First-principles data

crystal	symmetry	case	functional	result
CaPd5As2	Immm	(100) surface	r2SCAN	workfunction 4.3 eV
rhombohedral NaSbTe2	R-3m, rhombohedral	-	r²SCAN+rVV10	elastic shear modulus 20 GPa; Young's modulus 51 GPa